Within RPBE//rev-vdW-DF2, Al(CH3CH(CH2)CH3)2(C5H5)_ads → Al(CH3CH(CH2)CH3)2_ads + C5H5_ads on the Al-terminated Ni2Al3 (10-11) surface is found to have a TS energy vs. gas-phase reactant of -0.06 eV. the reaction Co(CO)3(NO)* → Co(CO)3* + NO* on Co/Si-terminated CoSi(100) precovered with 5.1 CH3 per nm² (1.17 nm² cell) was studied in RPBE//rev-vdW-DF2 (remark: the barrier may be too high, as the path starts above the reactants' lowest state; the saddle has no imaginary mode on a rigid slab; the surface itself rearranges; the layer rearranges into a higher form than its reference, and a lower one may exist; any barrier to entering the layer is left out; further bonds break past the saddle), where its TS energy vs. gas-phase reactant equals 0.64 eV. Within r²SCAN+rVV10//rev-vdW-DF2, Ru(CH2CHCHCH2)(CO)3* → Ru(CH2CHCHCH)(CO)3* + H* on Ru(0001) precovered with 7.5 NH/nm² (A = 1.59 nm²) (remark: the same calculation in rev-vdW-DF2 missed its lab check on clean surfaces' barriers; the layer has a lower arrangement that the search missed) is found to have a TS energy vs. gas-phase reactant of -3.02 eV. H transfer from adsorbed SiH2Cl2 to the surface, leaving adsorbed SiHCl2, on Si-terminated C54-TiSi2(111) already bearing 3.7 N(CH3)2 per square nanometer (A = 1.36 nm²) was studied in optB88-vdW//rev-vdW-DF2 (remark: the same calculation in rev-vdW-DF2 missed its lab check on clean surfaces' barriers; the layer rearranges into a higher form than its reference, and a lower one may exist; any barrier to entering the layer is left out), where its TS energy vs. gas-phase reactant equals 0.02 eV. the reaction Co(tmeda)Cl2* → Co(CH3N(CH2)CH2CH2N(CH3)CH3)Cl2* + H* on Si-terminated CoSi2(111) precovered with 6.1 I per nm² (1.49 nm² cell, tmeda: tetramethylethylenediamine) was studied in RPBE//rev-vdW-DF2 (remark: the layer rearranges into a higher form than its reference, and a lower one may exist; the search may have missed a lower arrangement of the layer; the barrier may be too low, as DFT didn't follow the whole path), where its TS energy vs. gas-phase reactant equals 3.50 eV. Within optB88-vdW//rev-vdW-DF2, the reaction MoO2(acac)2* → MoO2(CH3C(O)CC(CH3)O)(acac)* + H* on Mo(110) precovered with 1.1 acac per nm² (1.75 nm² cell, acac: acetylacetonate) (remark: the same calculation in rev-vdW-DF2 missed its lab check on clean surfaces' barriers; the barrier may be far too high, as the path may not begin at the reactant's lowest pose; the search may have missed a lower arrangement of the layer) is found to have a TS energy vs. gas-phase reactant of -5.32 eV. Within r²SCAN+rVV10//rev-vdW-DF2, the reaction Si3H8* → SiH3SiH2* + SiH3* on Si-terminated TaSi2(10-12) precovered with 7.9 CH3O per nm² (1.53 nm² cell) (remark: the same calculation in rev-vdW-DF2 missed its lab check on clean surfaces' barriers; the layer has a lower arrangement that the search missed; the surface itself rearranges; counts from the reactant's rearranged layer; the top may be too high, as its layer is in a higher form than the reactant's; the search may have missed a lower arrangement of the layer; may include a further rebuilding of the surface; getting through the layer probably has a higher barrier; only an estimate, as no saddle converged) is found to have a TS energy vs. gas-phase reactant of 1.05 eV. HCOOH* → CHOH* + O* on Ir(111) precovered with 2.9 PF3/nm² (A = 1.03 nm²) was studied in optB88-vdW//rev-vdW-DF2 (remark: the same calculation in rev-vdW-DF2 missed its lab check on clean surfaces' barriers; any barrier to entering the layer is left out), where its TS energy vs. gas-phase reactant equals 0.18 eV. Within r²SCAN+rVV10//rev-vdW-DF2, the reaction SiH3N(CH3)2* → N(CH3)2* + SiH3* on Si-terminated PtSi(011) (axes b < a < c) precovered with 3.8 CH3 per nm² (A = 1.58 nm²) (remark: the same calculation in rev-vdW-DF2 missed its lab check on clean surfaces' barriers; any barrier to entering the layer is left out) is found to have a TS energy vs. gas-phase reactant of -0.85 eV. decomposition of adsorbed Zn(C2H5)2 to adsorbed Zn(C2H5) and adsorbed C2H5 on Rh(111) with 15.9 preadsorbed Zn atoms per nm² (A = 1.01 nm²) was studied in RPBE//rev-vdW-DF2, where its TS energy vs. gas-phase reactant equals 0.83 eV. the reaction Si2Cl6* → 2 SiCl3* on Ni-terminated δ-Ni2Si(100) (axes b < a < c) precovered with 1.9 CH2CHCH2 per nm² (1.05 nm² cell) was studied in RPBE//rev-vdW-DF2 (remark: the barrier may be too high, as the path starts above the reactants' lowest state; the layer rearranges into a higher form than its reference, and a lower one may exist), where its TS energy vs. gas-phase reactant equals 2.85 eV. Within optB88-vdW//rev-vdW-DF2, the reaction TiCpCl3* → Ti(cyclo[CCHCHCHCH])Cl3* + H* on Al-terminated Al3Ti(110) precovered with 8.6 Cl per nm² (1.4 nm² cell) (remark: the same calculation in rev-vdW-DF2 missed its lab check on clean surfaces' barriers; the surface itself rearranges; the layer rearranges into a higher form than its reference, and a lower one may exist; may include a further rebuilding of the surface; the layer is metastable) is found to have a TS energy vs. gas-phase reactant of 1.40 eV. the reaction Si2H6* → SiH3SiH2* + H* on Si-terminated MnP-type RhSi(011) (axes b < a < c) precovered with 4.4 CH2CHCH2 per nm² (A = 1.58 nm²) was studied in r²SCAN+rVV10//rev-vdW-DF2 (remark: the same calculation in rev-vdW-DF2 missed its lab check on clean surfaces' barriers; the barrier may be too high, as the path starts above the reactants' lowest state; the layer rearranges into a higher form than its reference, and a lower one may exist; the saddle is mainly another motion than the bond's breaking), where its TS energy vs. gas-phase reactant equals 0.66 eV. Within optB88-vdW//rev-vdW-DF2, the reaction AlH(CH3)2* → Al(CH3)2* + H* on Al-terminated RuAl(100) precovered with 11.2 CO per nm² (1.07 nm² cell) (remark: the same calculation in rev-vdW-DF2 missed its lab check on clean surfaces' barriers; the surface itself rearranges; the layer rearranges into a higher form than its reference, and a lower one may exist) is found to have a TS energy vs. gas-phase reactant of 1.49 eV. the reaction Mo((CH3)3CN)2(N(CH3)2)2* → Mo((CH3)3CN)2(CH3NCH2)(N(CH3)2)* + H* on Si-terminated tetragonal MoSi2(112) precovered with 19.4 Mo per nm² (A = 1.65 nm²) was studied in RPBE//rev-vdW-DF2 (remark: only an estimate, as no saddle converged), where its TS energy vs. gas-phase reactant equals -1.40 eV. Within optB88-vdW//rev-vdW-DF2, the Al(CH3)2–H bond-breaking step AlH(CH3)2* → Al(CH3)2* + H* on Al-terminated Al3Ta(110) with 8.6 CH3O nm⁻² preadsorbed (A = 1.4 nm²) (remark: the same calculation in rev-vdW-DF2 missed its lab check on clean surfaces' barriers; the layer has a lower arrangement that the search missed; the surface itself rearranges; the layer rearranges into a higher form than its reference, and a lower one may exist; the barrier may be too low, as DFT didn't follow the whole path; any barrier to entering the layer is left out) is found to have a TS energy vs. gas-phase reactant of -0.30 eV.